First-principles data

When Ba$_{2}$O$_{9}$Ru$_{3}$Sr (R-3m) is calculated with DFT (r2SCAN), the density of states within about 0.4 eV of the Fermi level is 0.586 states/eV per atom. We ran DFT (r2SCAN) on Mn substituting for Fe in MgHfFe4 (F-43m) (1 in 16) and found that its density of states within about 0.4 eV of the Fermi level is 0.770 states/eV per atom, its spin polarisation near the Fermi level is -46.92 %, its net spin moment of the cell is 34.63 μB and its largest spin moment on one atom is 3.279 μB. We ran DFT (r2SCAN) on Sr2AgZn4Ga3 (C222) and found that its density of states within about 0.4 eV of the Fermi level is 0.396 states/eV per atom. We ran DFT (PBEsol) on Zn-site In (InZn) in Cu$_{3}$Ni$_{4}$Zn (I4/mmm) (1/4 substitution) and found that its density of states within about 0.4 eV of the Fermi level is 1.143 states/eV per atom.